DFT results

Within HSE06 on r2SCAN geometries, an O atom (bonded to 2 In, 1 Ga and 1 Zn; 2.70 Å from the defect) at an O vacancy holding two H (charge 0; as two H on metals; the missing O was bonded to 1 In, 1 Ga and 1 Zn; nearest metals Zn at 2.1 Å, In at 2.1 Å, Zn at 2.7 Å, Ga at 3.0 Å and Ga at 3.1 Å) in a-InGaZnO4 obtained at a quenching rate of 3 K ps⁻¹ (remark: such values missed their lab check; a learned potential made the glass) is found to have a C_Q(¹⁷O) of 4.85 MHz.